DFT results

When a Fe substitutional on Ga in CuAu-ordered GaAlAs2 (P-4m2) (ordered alloy) is calculated with HSE06 (remark: less sure for a partly filled d or f shell; this method missed its lab check), the charge-state transition level (0/-1) referenced to the VBM is 0.56 eV and the charge-state transition level (0/-1) under the CBM is 1.29 eV.
We ran r2SCAN with HSE06 band edges on N on O's site in MgO (Fm-3m) (remark: the host's gap may be too narrow; this method missed its lab check) and found that its charge-state transition level (+1/0) referenced to the VBM is 1.25 eV, its charge-state transition level (+1/0) under the CBM is 5.29 eV, its charge-state transition level (0/-1) referenced to the VBM is 2.62 eV and its charge-state transition level (0/-1) under the CBM is 3.91 eV.